First-principles data

Calculations on CrSn2TaO8 (space group Immm, #71) with PBEsol yield a lowest zone-center optical phonon frequency (negative if imaginary) of 76.68 1/cm.
Calculations on Pd2CuGa (space group P4/mmm, #123) (-1.6% (001) biaxial strain) with PBEsol yield a lowest zone-center optical phonon frequency (negative if imaginary) of 120.3 1/cm.
Calculations on Sc2GaZn (space group Fm-3m, #225) with LDA yield a lowest zone-center optical phonon frequency (negative if imaginary) of 158.0 1/cm.
With MACE-MPA-0 (machine-learned potential), we obtain for Ta5Mn3 (space group P4/mmm, #123) a lowest zone-center optical phonon frequency (negative if imaginary) of 59.24 1/cm.
Calculations on CsNaMg2P2 (space group P4mm, #99) with PBEsol yield a lowest zone-center optical phonon frequency (negative if imaginary) of 69.69 1/cm.
With PET-OMat-S (machine-learned potential), we obtain for AgTaNbSb3 (space group I2_12_12_1, #24) a lowest zone-center optical phonon frequency (negative if imaginary) of 61.82 1/cm.
With PET-OMAD-S (machine-learned potential), we obtain for In2ScBN4 (space group R3m, #160) a lowest zone-center optical phonon frequency (negative if imaginary) of -175.7 1/cm.
Calculations on Zr2NbGe2 (space group P4/mbm, #127) with PBEsol yield a lowest zone-center optical phonon frequency (negative if imaginary) of 116.5 1/cm.
With PBEsol, we obtain for NaMgBiI6 (space group P312, #149) a lowest zone-center optical phonon frequency (negative if imaginary) of 23.21 1/cm, a ⟨ε_∞⟩ of 5.170, a directionally averaged long-wavelength refractive index of 2.274 and a n_e − n_o of -0.178.
With PET-OMAD-S (machine-learned potential), we obtain for Sn4ZnTe5 (space group I4, #79) a lowest zone-center optical phonon frequency (negative if imaginary) of 44.18 1/cm.
With PET-OMat-S+D3(BJ) (machine-learned potential), we obtain for Pd3Ta2S8 (space group P-3m1) a lowest zone-center optical phonon frequency (negative if imaginary) of 67.94 1/cm.
With MACE-MPA-0 (machine-learned potential), we obtain for Rb4IrS4 (space group C2/m, #12) (remark: not the ground state) a lowest zone-center optical phonon frequency (negative if imaginary) of 19.06 1/cm.